Calculated properties

crystal	symmetry	system	theory	remark	result
4H-silicon carbide	P63mc	Mg_Si–N_C complex, 4H polytype, charge 0, spin 1/2, on the hexagonal site of C and the quasi-cubic site of Si, about C1 symmetry, nucleus: C with 4 Si at 1.88 to 1.90 Å, 2.88 Å from the atom with the most spin, the higher in isotropic coupling's size of 2 such	DD-PBE0 on HSE06 geometries	-	¹³C isotropic hyperfine parameter a_iso 11.3 MHz; ¹³C anisotropic hyperfine parameter b (A∥ = a + 2b) 6.85 MHz; net unpaired spin inside the atomic Voronoi polyhedron 0.061 electrons
cubic diamond (carbon)	-	B_C–C_i complex, charge 0, spin 1/2, about Cs symmetry, nucleus: C with 4 C at 1.49 to 1.56 Å, 2.13 Å from the atom with the most spin, mean of 2 alike	r2SCAN on HSE06 geometries	in a test radical the isotropic part was over 25% off the all-electron value	¹³C isotropic hyperfine parameter a_iso 50.4 MHz; ¹³C anisotropic hyperfine parameter b (A∥ = a + 2b) 4.29 MHz